Computed values

With PET-MAD-S 1.6 (machine-learned potential), we obtain for CGeSi<sub>6</sub> [R3m] a ΔH<sub>f</sub> of 0.19 eV per atom. Calculations on CaTaGe [P4/nmm] with PBEsol yield a ΔH<sub>f</sub> of -0.45 eV per atom. Calculations on ordered Sn<sub>0.5</sub>Si<sub>0.125</sub>Ge<sub>0.375</sub> [R3m] with r2SCAN yield a ΔH<sub>f</sub> of 0.11 eV per atom. Calculations on SrThBr6 [C2/m] with r2SCAN+D3(BJ) yield a ΔH<sub>f</sub> of -2.32 eV per atom. Calculations on Zr<sub>2</sub>InB<sub>2</sub> [Cmmm] with PBEsol yield a ΔH<sub>f</sub> of -0.73 eV per atom. With PBEsol, we obtain for Ti<sub>2</sub>Ni<sub>2</sub>Si [Immm] a ΔH<sub>f</sub> of -0.62 eV per atom. Calculations on TiPtAuCu [I-4m2] with WC (remark: doubtful: it includes the strain energy of another functional's geometry) yield a ΔH<sub>f</sub> of -0.49 eV per atom. With HSE06, we obtain for Mg<sub>4</sub>NbO<sub>5</sub> [I4/m] a ΔH<sub>f</sub> of -2.28 eV per atom. With r2SCAN-L, we obtain for Ta<sub>2</sub>PtAl<sub>3</sub> [R-3m] (remark: doubtful: it includes the strain energy of another functional's geometry) a ΔH<sub>f</sub> of -0.62 eV per atom. With MS-B86bl, we obtain for Ti<sub>3</sub>VC<sub>2</sub>N<sub>2</sub> [R-3m] (remark: doubtful: it includes the strain energy of another functional's geometry) a ΔH<sub>f</sub> of -1.10 eV per atom. Calculations on TaPd<sub>2</sub>Al [P4/mmm] with r2SCAN yield a ΔH<sub>f</sub> of -0.59 eV per atom. Calculations on WNbSiN [Pmm2] with HSE06 (remark: doubtful: it includes the strain energy of another functional's geometry) yield a ΔH<sub>f</sub> of -0.25 eV per atom. Calculations on Mg<sub>5</sub>HgO<sub>6</sub> [P4/mmm] with r2SCAN yield a ΔH<sub>f</sub> of -2.44 eV per atom. With LDA, we obtain for Ag<sub>2</sub>HgCl<sub>2</sub>Br<sub>2</sub> [C2] (remark: doubtful: it includes the strain energy of another functional's geometry) a ΔH<sub>f</sub> of -0.53 eV per atom. With MS1, we obtain for KNaSiF<sub>6</sub> [P312] a ΔH<sub>f</sub> of -3.09 eV per atom. Calculations on Ca<sub>2</sub>SnSe<sub>2</sub>S<sub>2</sub> [Pbam] with PBEsol yield a ΔH<sub>f</sub> of -1.39 eV per atom.